DFT results

- clean Si(100)-p(2×2) (buckled dimers) + 13.5 F/nm², one impact of a neutral 75 eV Ar atom, perpendicular incidence, impact site 0.1 Å from the centre of the largest hollow among the top atoms, path missing F (0.5 Å below the top) by 1.44 Å and Si (3.5 Å below the top) by 0.89 Å, slab temperature 0 K: r2SCAN molecular dynamics (remark: the slab is thin for this impact; one trajectory, not a mean) greatest depth of the Ar (below the host's highest atom, negative above it) 4.75 Å
- bare Mo(110), one impact of a neutral 50 eV Ar atom, incident at 75° from the normal, on a line that passes 1.79 Å from Mo at the top and 1.24 Å from Mo at the top, slab at 0 K: r2SCAN molecular dynamics (remark: one trajectory, not a mean) greatest depth of the Ar (below the host's highest atom, negative above it) -1.84 Å, closest approach of the projectile to any Mo atom 2.01 Å, greatest recoil energy of any of the slab's Mo atoms 0.45 eV
- (0001) surface of α-quartz SiO₂ with 9.7 geminal silanols per nm², after 6.3 OH/nm² have been substituted by F, one impact of a neutral 25 eV Ar atom, incident along the normal, aimed at a point 0.1 Å from the highest Si atom, on a line that passes 1.10 Å from F 0.1 Å above the top and 1.50 Å from O 0.4 Å below the top, slab at 0 K: r2SCAN molecular dynamics (remark: one trajectory, not a mean) greatest depth of the Ar (below the host's highest atom, negative above it) -0.33 Å, closest approach of the projectile to any F atom 1.73 Å, closest approach of the projectile to any H atom 2.04 Å, closest approach of the projectile to any O atom 1.93 Å, closest approach of the projectile to any Si atom 1.72 Å
- restructured bare β-Si₃N₄(0001) surface, one impact of a neutral 50 eV Ar atom, at normal incidence, lateral offsets 0.67 Å from N (0.5 Å down from the top) and 1.64 Å from Si (0.9 Å down from the top), surface at 0 K: r2SCAN molecular dynamics (remark: one trajectory, not a mean) greatest depth of the Ar (below the host's highest atom, negative above it) 2.19 Å, closest approach of the projectile to any N atom 1.45 Å, closest approach of the projectile to any Si atom 1.95 Å, greatest recoil energy of any of the slab's Si atoms 4.02 eV, greatest recoil energy of any of the slab's N atoms 6.00 eV